DFT results

| Formula | Symmetry | System | Theory | Remark | Relative energy ΔE with respect to the most favorable terrace site [eV] |
|---|---|---|---|---|---|
| copper | Fm-3m, cubic | H atom adsorption on the (111) surface, unreconstructed, with the B step (close-packed, with a triangular microfacet), on the vicinal (332) surface with terraces 11.7 Å wide, one H per 7.6 Å of step, with H in the terrace's middle, in an hcp hollow, bonded to 3 Cu of the terrace | RPBE on rescaled PBEsol geometries | not checked against measurements; sensitive to the k-mesh | 0.00 |